1. the reaction Hf(CH3NCH2)(N(CH3)2)3* → Hf(N(CH3)2)3* + CH3NCH2* on Si-terminated HfSi(210) (axes b < c < a): r²SCAN+rVV10//rev-vdW-DF2 (remark: the same calculation in rev-vdW-DF2 missed its lab check) activation energy from the adsorbed reactant 0.84 eV
2. reaction SiH3CH3* → CH3* + SiH3* on Ru/Si-terminated CsCl-type RuSi(110) precovered with 3.1 PF3 per nm², surface cell area 0.97 nm²: optB88-vdW//rev-vdW-DF2 (remark: the same calculation in rev-vdW-DF2 missed its lab check on clean surfaces' barriers; it may split as it lands; the surface itself rearranges) activation energy from the adsorbed reactant 1.18 eV
3. dissociation of surface-bound SiIN(C(CH₃)(NCH₃))(CH₃) into surface-bound SiN(C(CH₃)(NCH₃))(CH₃) and I on Ni/Si-terminated NiSi(010) (axes b < a < c): optB88-vdW//rev-vdW-DF2 (remark: the same calculation in rev-vdW-DF2 missed its lab check) activation energy from the adsorbed reactant 0.10 eV
4. reaction Rh(acac)(cod)* → Rh(acac)* + cod* on Rh(211), acac: acetylacetonate, cod: 1,5-cyclooctadiene: RPBE//rev-vdW-DF2 (remark: the barrier may be too low, as DFT didn't follow the whole path; the barrier may be far too high, as the path may not begin at the reactant's lowest pose; DFT didn't follow the whole path) activation energy from the adsorbed reactant 0.35 eV, ETS relative to the gas-phase reactant 0.19 eV